Simulation summary

[ωB97X-D3(BJ)] the gas-phase protolysis WO2Cl2 + (CH3)2NNH2 → WO2(CH3N(CH3)NH)Cl + HCl: W-N distance (new bond, first product) = 1.95 Å, Mayer bond order (MBO) of the newly formed W–N bond in the first product = 1.28, W Hirshfeld charge (first product) = 0.73 e, new H–Cl bond length in the second product = 1.28 Å, MBO of the newly formed H–Cl bond in product 2 = 0.99
[ωB97X-D3(BJ)] reactant complex of the gas-phase protolysis W((CH3)3CN)2(N(CH3)2)2 + N2H4 → W((CH3)3CN)2(N(CH3)2)(NH2NH) + HN(CH3)2, singlet: d(W–N) for the bond broken by the reaction = 1.97 Å, W-N MBO (bond broken on reaction) = 1.03, d(H–N) for the bond broken by the reaction = 1.02 Å, H-N MBO (bond broken on reaction) = 0.96, W–N distance (bond formed in the reaction) = 3.85 Å, Mayer bond order of the W–N bond formed in the reaction = 0.04
[ωB97X-D3(BJ)] gas-phase protonolysis WOCl₄ + HN(CH₃)₂ → WO(N(CH₃)₂)Cl₃ + HCl: W-N distance (new bond, first product) = 1.89 Å, Mayer bond order (MBO) of the newly formed W–N bond in the first product = 1.34, W Hirshfeld charge (first product) = 0.68 e, new H–Cl bond length in the second product = 1.28 Å, MBO of the newly formed H–Cl bond in product 2 = 0.99
[B3LYP-D4/C-PCM] the second transition state in the aqueous cleavage of the W-N bond of WO2(OH)-NHWO2OH (a cluster model of the oxidised surface of a nitride of W) by HF2⁻, 3 further explicit waters, etchant at 1 mol/L, a path on which the metal first binds the new group; at this point: W-N breaks: W–N distance to the leaving group = 3.218 Å, imaginary frequency magnitude = 61 cm^-1